DFT results

| compound | symmetry | system | method | remark | average in-plane stress (σxx + σyy)/2 (tensile > 0) [GPa] |
|---|---|---|---|---|---|
| Cd5Hg3Te8 | Pm | +3% biaxial strain in the (010) plane, other dimensions held | DFT (LDA) | - | 2.676 |
| TiSiN2O | P21 | +4.5% biaxial strain in the (001) plane | DFT (r2SCAN) | - | 8.667 |
| Ge₃Si₃N₈ | P-6, hexagonal | (0001) biaxial strain, ε = +3% | DFT-PBEsol | - | 13.19 |
| Ag₆InSn | P4/mmm, tetragonal | (001) biaxial strain, ε = -1.5% | DFT-PBE | - | -0.807 |
| Ti4NiP | P4/mcc | +1.5% biaxial strain in the (100) plane | DFT-PBEsol | doubtful | 2.935 |
| barium metasilicate | Amm2, orthorhombic | (001) biaxial strain, ε = +2% | DFT-PBEsol | - | 4.679 |
| Fe₂CoNi | P4/mmm, tetragonal | (001) biaxial strain, ε = +1% | PW91 | doubtful | -0.453 |
| Cd2BiTaO6 | R-3 | -3% biaxial strain in the (0001) plane, other dimensions held | DFT-PBE | - | -13.11 |
| SnGe₃Se₃Te | Pm, monoclinic | under biaxial strain of -4.5% in the (001) plane, other dimensions fixed | rev-vdW-DF2 | - | -3.706 |
| SnPtTe₄ | P2/m, monoclinic | (010) biaxial strain, ε = -3% | rev-vdW-DF2 | - | -3.537 |
| Au₇Cu₃ | C2, monoclinic | (100) biaxial strain, ε = +1.5% | DFT-PBE | - | 1.397 |
| HfWO₄ | Pc, monoclinic | under biaxial strain of -2.25% in the (100) plane, other dimensions fixed | MACE-MPA-0 (machine-learned potential) | - | -9.037 |